Calculated properties

At the PBEsol+DMFT at 600 K with a fixed double counting, paramagnetic level, Mg5Co2Ni6Zn3 (R-3m) (double counting: fixed, bands: pbesol, kelvin: 600) shows a paramagnet's gap by DMFT of 0.0 eV, a mass enhancement by DMFT of 1.33, an electronic heat capacity coefficient γ by DMFT, per formula unit of 15.5 mJ/(mol K²), a paramagnet's largest lasting local moment along one axis by DMFT of 0.13 μB and a largest instantaneous local moment along one axis by DMFT of 1.32 μB.